First-principles data

We ran DFT-r2SCAN on La6RuRhIr2 (R3, No. 146) and found that its D(EF) with spin-orbit interaction is 0.50 per eV per atom and its cohesion energy calculated with SO coupling is 5.30 eV/atom.